Computed values

compound  symmetry  method  calculated energy band gap [eV]  measured
cubic BaSnO3  Pm-3m  HSE06@PBE  2.62  band gap 3.1 eV (perovskite)